DFT results

- 4H-silicon carbide, antisite Si on the C sublattice adjacent to a C monovacancy (Si_C–V_C), C_k–C_k site pair, M(q = +2) = 0 μ_B, M(q = +1) = 1 μ_B: DD-r2SCAN + one-dimensional multiphonon theory with HSE06 coupling (remark: such values missed their lab check badly, and real capture can be far faster) direct multiphonon capture cross-section at 300 K (hole capture at charge +1) 8.6e-20 cm²
- silicon-I, Ge substitutional adjacent to a Zn substitutional (Ge_Si–Zn_Si), total spin moment of 1 μB in the -1 charge state and 0 μB in the -2 charge state: DD-r2SCAN + one-dimensional multiphonon theory with HSE06 coupling (remark: the carrier changes its orbital on the way; from an extrapolated curve; other routes probably dominate; such values missed their lab check badly, and real capture can be far faster) direct multiphonon capture cross-section at 300 K (hole capture at charge -2) 3.4e-19 cm²
- baddeleyite-type hafnia, substitutional C on the O site adjacent to substitutional Sn on the Hf site (C_O–Sn_Hf), 3-coordinate O site, mean O–Hf bond length 2.08 Å, spin-only moments 0 μB (charge +2) and 1 μB (charge +1), charge +1 in a higher-lying local minimum: HISS + one-dimensional multiphonon theory with HSE06 coupling (remark: it has rearranged away from the named sites; one charge is never the lowest (negative U); from an extrapolated curve; near or past the s-wave limit, so it only shows fast capture; such values missed their lab check badly, and real capture can be far faster) direct multiphonon capture cross-section at 300 K (electron capture at charge +2) 4.4e-13 cm²
- cubic gallium arsenide, W at an interstitial site (W_i), total spin moment of 3 μB in the +3 charge state and 2 μB in the +2 charge state: DD-r2SCAN + one-dimensional multiphonon theory with HSE06 coupling (remark: depends on where the coupling is taken; such values missed their lab check badly, and real capture can be far faster) direct multiphonon capture cross-section at 300 K (hole capture at charge +2) 2e-18 cm²